Computed values

Mg3ZnTe (R3m)
functional: a learned potential, harmonic, on a structure that the potential relaxed and DFT didn't
lowest optical phonon at Γ (negative if imaginary) by a learned potential: 17 cm⁻¹
highest phonon at Γ without the LO shift by a learned potential: 282 cm⁻¹
lowest phonon among the waves that double the cell (negative if imaginary) by a learned potential: -16 cm⁻¹
most imaginary phonon (negative, or 0 if there is none) by a learned potential: -16 cm⁻¹
top of the phonon spectrum by a learned potential: 294 cm⁻¹

wolframite-type MgMoO4 (P2/c)
functional: r²SCAN+rVV10
formation energy: -2.5 eV/atom
experiment: MgMoO4 (C2/m): formation enthalpy = -1400.1 kJ/mol (298 K)

LiRhIn2 (#225)
functional: r2SCAN
phonon-limited resistivity at 300 K: 9 μΩ cm

KF5 (#44)
functional: r²SCAN+rVV10
computed band gap: 3.0 eV